Computed values

Au on Si's site near the interface of SiO2 on Si0.75Ge0.25(001) strained to Si, 3.6 Å deep in Si0.75Ge0.25, measured from interface 1 by TASK (remark: one site in one model; one charge is only metastable) -> trap energy E_T − E_V for the +1/0 transition, with respect to the Si0.75Ge0.25 valence band -0.37 eV, trap energy E_T − E_V for the -1/-2 transition, with respect to the Si0.75Ge0.25 valence band 1.11 eV